Computed values

cubic Y2O3 (Ia-3), complex formed by a substitutional germanium impurity at the yttrium site and interstitial hydrogen (Ge_Y–H_i), charge +1, spin 1/2, on the Y site with 6 O at a mean 2.28 Å, about C1 symmetry, nucleus: Y with 6 O at 2.22 to 2.33 Å, 3.71 Å from the atom with the most spin; HSE06 hybrid DFT (remark: this charge is never the stable one; the isotropic part lacks core polarization); yttrium-89 principal hyperfine coupling closest to zero -6.71 MHz; ⁸⁹Y HFC principal value (middle in magnitude) -6.75 MHz; largest-magnitude principal value of the ⁸⁹Y hyperfine tensor -8.95 MHz